Simulation summary

Task: estimate the PW91 result for Si_i[0] in monoclinic ordered Sn0.25Ge0.125Si0.625 (No. 8) (32-atom simulation cell, with respect to the elemental phases) (remark: doubtful: it includes the strain energy of another functional's geometry).
Answer: defect formation enthalpy ΔHf 2.51 eV